First-principles data

1. C13H17BCl2N2 (Cc, monoclinic): r²SCAN+rVV10 average C Bader charge 0.09 e, average H Bader charge 0.05 e, average B Bader charge 2.02 e, average N Bader charge -1.32 e, average Cl Bader charge -0.71 e